Q: What does rev-vdW-DF2 give for cyclo-CH2CHCHCHCHCH adsorbed on Rh(111)?
A: The shortest C-Rh distance (adsorbate C, surface Rh) is 2.12 Å and the largest C-C bond length inside the adsorbate is 1.51 Å.